Formula & Symmetry & Theory & Calculated smallest direct gap [eV] \\
\hline
Sc2InAlN4 & P4mm & M06-SX & 1.807 \\